Computed values

We ran DFT (r2SCAN) on AuSn (space group P6_3/mmc) (NiAs-type structure, in shear on (0001) along [1-100], other stresses relaxed) (remark: this method missed its lab check) and found that its ideal shear strength (first maximum of the true stress) is 2.69 GPa and its τ_ideal/G is 0.098.
When WSe2 (space group P63/mmc) (2H polytype, in shear on (0001) along [1-100], other stresses relaxed) is calculated with r²SCAN+rVV10 (remark: this method missed its lab check), the ideal shear strength (first maximum of the true stress) is 0.58 GPa and the τ_ideal/G is 0.036.
When an ordered alloy with B on 1 of 2 Al sites in AlN (space group P6_3mc) (wurtzite structure, neutral AlBN2 cell of symmetry Cm, B fills whole (0001) planes, in shear on (10-10) along [-12-10], other stresses relaxed) is calculated with DFT (r2SCAN) (remark: not checked against measurements; the cell distorts with no load, and only one orientation of that was followed; B has broken a bond, so the cell is no longer wurtzite; earlier instabilities weren't tested), the ideal shear strength (first maximum of the true stress) is 7.61 GPa, the critical engineering shear strain at the stress peak is 14 % and the relative change in theoretical shear strength compared with the undoped material is -61.8 %.
When TaAl3 (space group I4/mmm) (D022 structure, in shear on (110) along [1-11], other stresses relaxed) is calculated with DFT-PBEsol (remark: the same calculation in r2SCAN missed its lab check; in r2SCAN an instability sets in before the peak), the ideal shear strength (first maximum of the true stress) is 13.8 GPa.
When NbSi2 (space group P6_222) (C40 structure, in shear on (0001) along [-12-10], other stresses relaxed) is calculated with DFT (r2SCAN) (remark: this method missed its lab check), the ideal shear strength (first maximum of the true stress) is 23.2 GPa and the τ_ideal/G is 0.159.
When W (space group Pm-3n) (A15 structure, in shear on (001) along [110], other stresses relaxed) is calculated with RPBE (remark: the same calculation in r2SCAN missed its lab check; in r2SCAN an instability sets in before the peak), the ideal shear strength (first maximum of the true stress) is 21.3 GPa.
When GaSb (space group F-43m) (in shear on (001) along [100], other stresses relaxed) is calculated with RPBE (remark: the same calculation in r2SCAN missed its lab check), the ideal shear strength (first maximum of the true stress) is 6.21 GPa.
When Rh2Si (space group Pnma) (Co2Si-type structure, axes b < a < c, in shear on (101) along [010], other stresses relaxed) is calculated with DFT-PBEsol (remark: the same calculation in r2SCAN missed its lab check), the ideal shear strength (first maximum of the true stress) is 11.9 GPa.